Crystal, Space group, Case, measured, Theory, Remark, Surface formation energy [J m-2]
tetragonal FeIr4, "I4/m, No. 87", (231) surface plane, -, DFT (r2SCAN), -, 2.7
hexagonal cesium magnesium iodide, "P63/mmc, No. 194", (21-30) surface plane, -, r2SCAN+rVV10, perhaps lowered by a distortion, 0.2
antiperovskite Sc3InN, -, (210) surface plane, -, DFT (r2SCAN), -, 1.9
monoclinic Ti2Sn3O10, "P21, No. 4", (110) surface plane, -, DFT (r2SCAN), -, 1.2
RbLiPbO3, P21/m, (10-1) surface, -, r2SCAN+rVV10, -, 0.5
Bi3Te2S, P-3m1, (0001) surface, -, r2SCAN+rVV10, -, 0.1
tetragonal NaBeAsO4, "I-4, No. 82", (101) surface plane, -, DFT (r2SCAN), -, 0.7
defect chalcopyrite magnesium gallium selenide, -, (100) surface plane, -, r2SCAN+rVV10, -, 0.7
Cd3Te2S, P3m1, (01-13) surface, -, r2SCAN+rVV10, -, 0.4
orthorhombic Al4SiC4, "Pnma, No. 62", (001) surface plane, -, r2SCAN+rVV10, -, 2.1
orthorhombic NiRu3Ga4, "Pmmm, No. 47", "(001) surface plane, spin-paired calculation", -, DFT (r2SCAN), -, 1.8
Hf6NiAl2, Ama2, "(011) surface, no spin", -, DFT (r2SCAN), -, 2.1
trigonal CaAs2O6, "P-31m, No. 162", (11-22) surface plane, -, DFT (r2SCAN), -, 0.9
VFeSb, P63/mmc, (20-21) surface, -, DFT (r2SCAN), -, 0.8
monoclinic potassium hexachlorotellurate, -, (011) surface plane, -, r2SCAN+rVV10, -, 0.2
19H-silicon carbide, -, (10-13) surface plane, SiC (phase not stated): mean surface energy 2.8 J/m² (ceramic), DFT (r2SCAN), may be polar, 3.6
stannite silver zinc tin sulfide, -, (103) surface plane, -, DFT (r2SCAN), -, 0.5
orthorhombic Al2SnGeS6, "Fdd2, No. 43", (110) surface plane, -, r2SCAN+rVV10, -, 0.6
SrCoRuO5, C2/c, (11-2) surface, -, DFT (r2SCAN), perhaps lowered by a distortion, 0.9
rhombohedral Lu2FeAl3, "R-3m, No. 166", (01-12) surface plane, -, DFT (r2SCAN), -, 1.6
rhombohedral SrNi4O8, "R-3m, No. 166", (01-12) surface plane, -, DFT (r2SCAN), -, 0.8
nickeline (nickel arsenide), "P63/mmc, No. 194", "(11-24) surface plane, spin-paired calculation", -, DFT (r2SCAN), -, 1.0
MnFe4Ga, P-1, (1-11) surface, -, DFT (r2SCAN), -, 2.1
cubic TbMgCo4, "F-43m, No. 216", (110) surface plane, -, DFT (r2SCAN), -, 1.7